{"formula": "interfacial B in the Ru(0001)/Ti-TiN(111) coincidence interface (Ti-terminated TiN)", "case": "most stable solute position, Γ = 1/1.01 atoms/nm², 16:13 interface supercell, twisted by 13.9°, TiN lattice strained 0.3% and 0.3%", "xc": "r²SCAN", "remark": "an idealized interface, with no sites tried inside the TiN", "shortest B-Ru distance from the solute [Å]": 1.94, "shortest B-Ti distance from the solute [Å]": 2.11, "Bader charge of the B solute [e]": -0.65, "Hirshfeld magnetic moment of the B solute [μB]": 0.00, "Voronoi volume of the B solute [Å³]": 9.1}